Simulation summary

* amorphous SiO2 with 4.1 OH per nm², reaction O-H* + O-SnBr3* → (O)2SnBr2* + HBr (later ligand exchange; following O-H* + SnBr4 → O-SnBr3* + HBr; the grafted Sn is bonded to one O of the surface), 1.45 nm² cell: HSE06-D3(BJ)//r²SCAN+rVV10 (remark: r2SCAN+rVV10 missed its lab check on barriers; one patch of a glass that a learned potential made) barrier height 1.41 eV, reverse activation barrier measured from the adsorbed final state 0.43 eV, max(E<sub>j</sub> − E<sub>i</sub>) over all states i and later states j of the reaction path, including the desorbed state 1.41 eV